DFT results

formula & space group & case & functional & remark & result \\
\hline
Rb2NaRhI5Br & Cm & - & TASK & doubtful & hole mass (harmonic mean over directions) 4.038 m_e \\
cubic MoNi$_2$ intermetallic & Fd$\bar{3}$m & - & WC & - & volume 11.9 Å³ per atom \\
cubic BaSrMg intermetallic & F$\bar{4}$3m & constrained to the BaSrIn lattice & rev-vdW-DF2 & - & computed band gap 0.00 eV \\
HfGe2 & Cmcm & -1.5% biaxial strain in the (001) plane & PET-MAD-S 1.6 (machine-learned potential) & - & energy relative to the unstrained cell 4.592 meV/atom; mean in-plane stress, positive in tension -2.755 GPa \\